Simulation summary

## TaSeS, free-standing 2D crystal
PBE results
calculated bandgap energy: 0.00 eV